First-principles data

formula & space group & case & method & remark & result \\
\hline
tetragonal zircon BiVO$_{4}$ & - & Co$_{\mathrm{V}}$ center, 1 out of 6 & DD-RSH-CAM & - & net μ$_{spin}$ per cell 4 Bohr magnetons; largest local magnetic moment (spin contribution) 3.455 Bohr magnetons \\
SnGe$_{9}$Si$_{2}$ & Cm & neutral v$_{\mathrm{Ge}}$ center (site 5 of 9), simulation box of 36 atoms & DFT-HSE06 & - & calculated ε(lowest unoccupied) − ε(highest occupied) 0.000 eV \\
BaPdCuSb2 & P4/nmm & (100) surface, 7.0 Å film & DFT-HSE06 & doubtful: it includes the strain energy of another functional's geometry & surface energy γ 0.7 J m⁻² \\
Mg$_{2}$SiO$_{4}$ & Fd-3m & Cu$_{\mathrm{Si}}$ center, 1 out of 8 & MACE-MPA-0 (machine-learned potential) & - & ΔE$_{sub}$ 8.7 eV \\